DFT results

compound; space group; theory; average distance from the Ge site to the atoms in its nearest-neighbour shell [Å]
Ge7C; Cm; DFT (r2SCAN); 2.366
NaGeH; P21/m; DFT (r2SCAN); 1.612
Ge3O4; P21/c; rVV10; 1.950
La2Ge2S3OCl2; Pm; DFT-PBEsol; 2.519